[PET-OMAD-S (machine-learned potential)] Cd₃PBi [No. 67]: bulk modulus B = 46 GPa
[PET-OMat-S+D3(BJ) (machine-learned potential)] MgGeAs₂ [No. 33]: bulk modulus B = 57 GPa